Calculated properties

We ran ωB97X-D3(BJ) on the entrance-channel complex of the gas-phase PtHCl(CO)<sub>2</sub> + BH<sub>3</sub> → PtH<sub>2</sub>(CO)<sub>2</sub> + BH<sub>2</sub>Cl exchange reaction (multiplicity: singlet) and found that its r(Pt–Cl) of the scissile bond is 2.38 Å, its MBO of the Pt–Cl bond that breaks in the reaction is 0.51, its r(B–H) of the scissile bond is 1.21 Å, its MBO of the B–H bond that breaks in the reaction is 0.96, its Pt–H distance (bond formed in the reaction) is 3.48 Å and its bond order (Mayer) of the Pt–H bond formed on going from reactants to products is 0.00.
We ran ωB97X-D3(BJ) on the post-reaction complex of the ligand exchange PtCl2(CO)2 + Ga(CH3)3 → Pt(CH3)Cl(CO)2 + Ga(CH3)2Cl in the gas phase (singlet) and found that its r(Pt–Cl) of the scissile bond is 3.29 Å, its MBO of the Pt–Cl bond that breaks in the reaction is 0.11, its r(Ga–C) of the scissile bond is 4.13 Å, its MBO of the Ga–C bond that breaks in the reaction is 0.00, its Pt–C distance (bond formed in the reaction) is 2.07 Å and its bond order (Mayer) of the Pt–C bond formed on going from reactants to products is 0.91.